At the PET-OMat-S (machine-learned potential) level, a (001)-oriented surface of CoAl₄ in #87 (film thickness 3.8 Å) shows a surface energy of 0.87 J/m².
When Ti (phase not stated) is measured, the mean surface energy is 1.69 J/m² (at melting point). According to MEAM (force field), a (001)-oriented surface of fcc Ti (film thickness 8.2 Å) has a surface energy of 2.48 J/m².
According to PBEsol, a (010)-oriented surface of MoMn in #65 (film thickness 8.5 Å) has a mean distance to the nearest neighbour of 2.545 Å, a distance between the film's outermost nuclei of 6.347 Å and a shortest distance between two atoms of 2.526 Å.
At the HSE06@PBE level, a (010)-oriented surface of ordered AlP₀.₅Sb₀.₅ in #8 (film thickness 6.2 Å) (remark: doubtful: the step to a band edge, which was taken from another method's bands, may not hold here) shows a computed smallest direct gap of 0.792 eV.
At the PBEsol level, a (112̄0)-oriented surface of ordered Ta₀.₅Nb₀.₅N in #187 (film thickness 4.4 Å) shows a mean distance to the nearest neighbour of 2.024 Å, a distance between the film's outermost nuclei of 2.901 Å and a shortest distance between two atoms of 1.984 Å.
At the PBE+D3(BJ) level, the neutral Li interstitial (Liᵢ) in Cu₂InGaO₄ in #164 (simulation box of 32 atoms) shows a computed widest gap near the Fermi level of 0.212 eV and a computed gap between filled and empty levels of 0.000 eV.
At the PBEsol+D3(BJ) level, an As substitutional on S (As(S)) (site 3 of 3) in Lu₄S₅O in #5 (dopant: As, 20%) shows a net spin moment of the cell of 0.938 μB and a largest spin moment on one atom of 0.519 μB.
At the HSE06@PBE level, ordered CdTe₀.₅S₀.₅ in #115 shows a computed band gap of 1.31 eV.
According to PBE, a (112̄0)-oriented surface of NiFe in #187 (film thickness 7.4 Å) has a work function of 3.73 eV.
According to PBE, Ba₂ZrSnO₆ in #123 has a volume of 14.9 Å³ per atom.
At the PBE level, a (010)-oriented surface of WMoC in #33 (film thickness 9.1 Å) shows a computed band gap of 0.00 eV.
At the LAK level, neutral antisite In on the Al sublattice (In(Al)) (site 2 of 2) in ScInAl₂O₆ in #146 (40-atom supercell, referenced to the pure elements) (remark: doubtful: it includes the strain energy of another functional's geometry) shows a defect formation energy of 4.74 eV.